Simulation summary

LaY5P6 (C2/m) was studied in r²SCAN, where its permittivity at 633 nm (ε1) equals 8.1 and its permittivity at 633 nm (ε2) equals 9.8.